Computed values

Fe3Ni in Pm-3m, on the lattice of Fe3Pt; PBEsol; net magnetization: 2.19 μB/atom
La2MnCoSi2 in P-4m2, (001) biaxial strain, ε = +2%; LDA; net magnetization: 0.00 μB/atom